DFT results

| compound | space group | method | result |
|---|---|---|---|
| BaCa2OsO6(O2) | P-1, No. 2 | r²SCAN shifted to the HSE06 gap | refractive index at 589 nm nearly normal to the ab plane 2.90; refractive index at 589 nm for light polarized at 11° to b 3.04; principal refractive index at 589 nm (12° from a) 3.50 |
| Ti3Pt2Ga | P4/mmm | r²SCAN | ε_1 at 633 nm -0.29; imaginary dielectric function ε_2(633 nm) 26 |